Computed values

HSE06 gives Cs₂MgCdAg₂S₄ (C222) (with the lattice vectors of Cs₂MgZnAg₂S₄) a mean nearest-neighbour (NN) spacing of 2.652 angstrom and an average nearest-neighbor distance at the 4-coordinate Cd site of 2.561 angstrom.
r2SCAN gives Zn₃PdGa₂Al₃ (P6̄2m) a min. optical phonon freq. at Γ (imag. as negative) of 48.41 1/cm.
mBEEF gives TiCo₅ (F4̄3m) (under biaxial strain of +2.25% in the (001) plane) (remark: doubtful) a D(E) averaged from about 0.2 eV below to about 0.2 eV above E_F of 0.850 states/eV per atom, a spin polarization near E_F of -56.65 % and a highest spin magnetic moment among all atomic sites of 1.891 μ_B.
MACE-MPA-0 (machine-learned potential) gives Y₂Al₃Si₂ (C2/m) (under biaxial strain of -1.2% in the (100) plane) a strain energy of 3.155 meV/atom and a mean in-plane stress σ_∥ (positive = tensile) of -2.263 GPa.
r2SCAN predicts that CuV₂Se₄ (C2/m) has a theoretical density of 6.354 g cm⁻³, a mean nearest-neighbour (NN) spacing of 2.479 angstrom, a lattice parameter along the a axis of 13.40 angstrom, a unit cell dimension b of 3.433 angstrom, a unit-cell parameter c of 6.149 angstrom and a lattice parameter β (conventional cell) of 117.2 degrees.
vdW-DF-C09 predicts that MgZnSSe (R3m) has an orientationally averaged effective hole mass (harmonic average) of 0.421 m_0.
EAM (force field) predicts that MgPd₅Al₂ (I4/mmm) (remark: doubtful: it relaxed to a cell whose proportions differ from the given one's by over 8%) has a G_VRH of 37.47 GPa, a VRH-averaged elastic modulus E of 103.2 GPa, an elastic stiffness c11 of 170.3 GPa, an elastic stiffness c12 of 128.4 GPa, an elastic stiffness c13 of 124.3 GPa and an elastic stiffness c33 of 166.1 GPa.
SevenNet-l3i5 (machine-learned potential) gives TaNiGa (P-62m) (remark: doubtful: it relaxed to a cell whose proportions differ from the given one's by over 8%; without LO-TO splitting) a highest Γ-point phonon frequency of 259 1/cm.